Simulation summary

bare W(110), WCl5 adsorbed on a full inhibitor layer of bis(dimethylamino)dimethylsilane (bound by SiMe2(NMe2)2 → SiC4H12N* + C2H6N*; 1.3 per nm²), 1.48 nm² cell by rev-vdW-DF2//r2SCAN+rVV10 (remark: not checked against measurements; it binds more strongly between the inhibitors; the adsorbed precursor is ionized, so this holds only at about one per cell) -> molecular E_ads, negative for exothermic adsorption -1.19 eV
methylated amorphous SiO2 (a model of SiOCH), with 2.8 Si-CH3 and 1.4 OH per nm², carrying the product of O-H* + Mo(NtBu)2(NMe2)2 → O-Mo(NtBu)2(NMe2)* + HNMe2, H2 adsorbed, in-plane cell area 1.45 nm² by optB88-vdW//r2SCAN+rVV10 (remark: not checked against measurements; one patch of a glass that a learned potential made; the reference surface relaxed to a lower form; the slab may have a lower form) -> molecular E_ads, negative for exothermic adsorption -0.08 eV
clean Ru(0001), tetrakis(dimethylamido)hafnium adsorbed on a full inhibitor layer of benzotriazole (bound by benzotriazole → C6H5N3*; 1.9 per nm²), less one molecule per cell,, in-plane cell area 1.57 nm² by rev-vdW-DF2//r2SCAN+rVV10 (remark: not checked against measurements) -> molecular E_ads, negative for exothermic adsorption -1.96 eV
a-Si3N4 with an areal density of 4.3 per nm² for NH2 and 4.3 per nm² for NH, tetrakis(dimethylamido)hafnium adsorbed on a full inhibitor layer of butylamine (bound by BuNH2 → C4H11N*; 1.7 per nm²), less one molecule per cell,, in-plane cell area 1.16 nm² by r2SCAN+rVV10 (remark: not checked against measurements; one patch of a glass that a learned potential made; the slab has a lower form) -> molecular E_ads, negative for exothermic adsorption -1.53 eV